Computed values

HISS predicts that As replacing Ga near the interface between an Al2O3 overlayer and cation-terminated In0.5Ga0.5As(001) (3.1 Å into the In0.5Ga0.5As from interface 1, the upper cation-terminated (001) face of In0.5Ga0.5As against Al2O3, at a site bonded to 4 As) (remark: one site in one model; the same calculation in HSE06 missed its lab check) has a Fermi level position above the In0.5Ga0.5As VBM where the stable charge state changes between +2 and +1 of 0.39 eV.
harmonic transition-state theory on r2SCAN+rVV10//rev-vdW-DF2 predicts that the reaction CH3CH2OH* → CH3CHOH* + H* on Rh(111) precovered with 1.9 acac per nm² (1.57 nm² cell, acac: acetylacetonate) (remark: the same calculation in rev-vdW-DF2 missed its lab check on clean surfaces' barriers; the slab's lower magnetic state isn't used) has a log10 k_fwd (s⁻¹) at 200 °C of 4.8, a log10 k_fwd (s⁻¹) at 300 °C of 6.2, a log10 k_fwd (s⁻¹) at 400 °C of 7.2 and a log₁₀(k_−1/s⁻¹), reverse step, per site with θ = 1 for each reacting adsorbate, T = 300 °C of 7.5.
r2SCAN+rVV10 gives one HF molecule in borosilicate glass with four B to 15 Si (modelled as Si30B8O72) (at one cell's lowest site, centred 2.53 Å from the nearest atom of the undisturbed glass, closest contact H to O 1.62 Å, at rest) (remark: the glass is a bond-switching model) a net charge of the molecule from Bader analysis of -0.04 e, a molecular bond length of 0.961 Å, a largest single-atom displacement of the glass network of 0.27 Å and a glass-network distortion energy ΔE_dist of 0.11 eV.
PBEsol ΔSCF on r2SCAN+rVV10 geometries predicts that a surface Al atom (bonded to F and 3 N; 1.7 Å below the adsorbate-free surface's top heavy atom) beside intact adsorbed BCl3 on AlN(0001), with three F for every four top Al atoms (coverage 1.00 per nm²) (remark: its lab check passed, but had no case like this; the slab has an unscreened polarization field; the slab's own field lowers the top's lines by roughly 0.55 eV against the substrate's; a bond of the surface opens) has a XPS chemical shift of Al 2p3/2 from the substrate component of -0.34 eV.